Simulation summary

Q: What does B2GP-PLYP-D3(BJ)//ωB97X-D3(BJ) give for dissociative electron ionisation of an isolated InO(OH) molecule into In(OH)⁺, atomic oxygen and 2 outgoing electrons (remark: not checked against measurements)?
A: The minimum energy thermochemically required for the reaction at 0 K is 11.49 eV.

Task: estimate the transition-state theory on rev-vdW-DF2//r2SCAN+rVV10 result for the reaction Ge2H6(g) → Ge2H5* + H* (dissociative adsorption) at the two atoms of one dimer (bare Ge and bare Ge) on clean Si(001)-2×1 (2.36 nm² cell) (remark: r2SCAN+rVV10 missed its lab check on barriers; a barrierless path may exist).
Answer: log10 of the gas-surface reaction rate in s⁻¹ per free site at a reactant gas pressure of 1 Torr and 400 °C 1.2, log10 of the gas-surface reaction rate in s⁻¹ per free site at a reactant gas pressure of 1 Torr and 600 °C 1.3, log10 of the gas-surface reaction rate in s⁻¹ per free site at a reactant gas pressure of 1 Torr and 800 °C 1.3, log10 of the gas-surface reaction rate in s⁻¹ per free site at a reactant gas pressure of 1 Torr and 1000 °C 1.4, log10 of the rate constant in s⁻¹ from the adsorbed state at 400 °C 7.5 and log10 of the rate constant in s⁻¹ from the adsorbed state at 600 °C 8.5